DFT-r2SCAN gives TlPtBiO6 [P312] (+0.8% biaxial strain in the (10-10) plane) a volume of 13.4 Å³/atom.